Q: What does SG4 give for MgAs2 [I4122]?
A: The formation energy is -0.26 eV/atom.

Q: What does DFT (PBEsol) give for MoCr5AlGa [No. 115] (SL with (m, n) = (2, 2))?
A: The formation energy is -0.07 eV/atom.